First-principles data

HSE06 ΔSCF on r2SCAN+rVV10 geometries run on Ge(100)-p(2×2) (clean, buckled dimers), C atom (in C8H13Pt; bonded to 3 H and C) of reacted Pt(MeCp)Me3 (split into C8H13Pt (on Ge) and CH3 (on Ge)), coverage 0.78 per nm² (remark: its lab check passed, but had no case like this; other products may be lower) finished: core-level C 1s binding energy (from the vacuum level of the adsorbate-free surface, calibrated to one measured line) = 290.34 eV
DFT-HSE06 run on boron nitride (F-43m), Hf interstitial, in the lowest form on its migration path (remark: not checked against measurements) finished: lowest principal value of the elastic dipole (positive if it expands the crystal) (charge +4, Fermi level at the valence band top) = 60.3 eV, middle principal value of the elastic dipole (positive if it expands the crystal) (charge +4, Fermi level at the valence band top) = 62.1 eV, highest principal value of the elastic dipole (positive if it expands the crystal) (charge +4, Fermi level at the valence band top) = 62.1 eV
optB88-vdW//rev-vdW-DF2 run on chd adsorbed on Rh(111) precovered with 1.9 (Cp) per nm², 1.57 nm² cell, chd: 1,3-cyclohexadiene (remark: the same calculation in rev-vdW-DF2 missed its lab check on clean surfaces; the clean surface's cell may differ in width) finished: change in adsorption energy from the clean surface (positive if weaker) = 0.20 eV
r2SCAN+rVV10 run on a CuInP2S6-type monolayer of CuBiP2S6 at the transition state of uniform reversal with its dipole like the polar form's, the polar form is taken with its dipole pointing up, in an applied vertical field D/ε0, positive upward, atoms held fixed (remark: not checked against measurements) finished: energy relative to its polar form at 2 V/nm = 194.53 meV per 10-atom cell
ωB97X-D3(BJ) run on gaseous Y(CH3O)Cl2 finished: dipole moment = 3.34 D
DFT-r2SCAN run on interstitial Ga near the interface of amorphous HfO2 on amorphous InGaZn4O7, 4.0 Å into the amorphous InGaZn4O7 from interface 2, bonded to 5 O at charge +3 (remark: one site in one model; shallow levels aren't counted; includes a wider rearrangement of the stack) finished: stable charge across the gap of amorphous InGaZn4O7 = 3 e
r2SCAN ΔSCF run on amorphous In-Ga-Zn oxide (In:Ga:Zn = 4:1:1), O atom (neighbours In at 2.23 Å (which has 6 O), In at 2.23 Å (6 O), In at 2.23 Å (6 O)), defect-free, quenched sample 7 (remark: not checked against measurements; a learned potential made the glass) finished: core-level O 1s binding-energy shift (relative to its element's mean in the defect-free film) = -0.82 eV
DFT-r2SCAN run on Y/Gd co-doped ZrO2 (3.12/3.12 cat.%, antipolar o-phase, Pbca) with 1.56% of its O sites vacant for charge balance, stress-free, one quasi-random Zr30YGdO63 cell (remark: not checked against measurements) finished: shortest edge of the pseudocubic cell = 5.063 Å, middle edge of the pseudocubic cell = 5.128 Å, longest edge of the pseudocubic cell = 5.283 Å